DFT results

Calculations on Cs2RuBr6 (Fm-3m) with LDA yield a largest local magnetic moment (spin contribution) of 1.393 Bohr magnetons.

With MS0, we obtain for TbAgTe2 (P-421m) a largest local magnetic moment (spin contribution) of 5.770 Bohr magnetons.